DFT results

Within DFT-r2SCAN, GaZn₂AuSr in Imm2 is found to have a Fermi-level density of states g(EF) in the presence of SOC of 0.48 per eV per atom. Al₂Zn₃Ag₇ in P1̄ was studied in DFT-r2SCAN, where its cell volume per atom equals 16.6 Å^3/atom. Mo₂Ac₅O₁₂ in C2/m was studied in r2SCAN+U, where its Fermi-level density of states g(EF) in the presence of SOC equals 0.06 per eV per atom. Within DFT-r2SCAN, GaZn₂Nb in P4/mmm is found to have a gallium 4p occupation number per atom of 2.7 and a DOS-weighted average of E − EF over occupied Ga 4p states of -3.93 eV. Ag₃MnP₂O₈ in P1̄ was studied in r2SCAN+U, where its modulus of rigidity equals 32.8 GPa, its modulus of elasticity equals 88.3 GPa, its Poisson's ratio equals 0.34, its D_calc equals 5.54 g/cc, its modulus of hydrostatic compression equals 92.6 GPa and its elastic anisotropy (universal index) equals 0.60. Within DFT-r2SCAN, RhFeTiGe in F4̄3m is found to have a real part of the dielectric function at 633 nm of 9.9 and a dielectric loss factor ε″ at 633 nm wavelength of 19. Al₃LaCaO₇ in Cmm2 was studied in DFT-r2SCAN, where its NN Al–O separation equals 1.73 Å, its NN Ca–O separation equals 2.42 Å and its NN La–O separation equals 2.43 Å. Bi₂Si₃O₉ in P6₃/m was studied in DFT-r2SCAN, where its modulus of rigidity equals 46.0 GPa, its modulus of elasticity equals 109 GPa, its Poisson's ratio equals 0.19, its D_calc equals 5.56 g/cc, its modulus of hydrostatic compression equals 57.3 GPa and its elastic anisotropy (universal index) equals 0.37.